NbMoS4 in Pm by rev-vdW-DF2 (remark: doubtful: it includes the strain energy of another functional's geometry) => energy of mixing from MoS2 and NbS2 in the R3m structure 4.461 meV/atom